Crystal; Space group; Method; Remark; ΔE_mix vs. Fm3̄m Cs₂ScInF₆ and Fm3̄m Rb₂ScInF₆ [meV per atom]
CsRbScInF₆; F4̄3m, #216; r²SCAN; doubtful: it includes the strain energy of another functional's geometry; 1.318